Computed values

Compound; Space group; Method; Energy of formation [eV per atom]
In8Rh4Ir2SrBa; P2/m, monoclinic; HSE06; -0.46